DFT results

According to DFT-r2SCAN, Pd2AgHg (Pmmm) has a calculated Eg of 0.00 eV.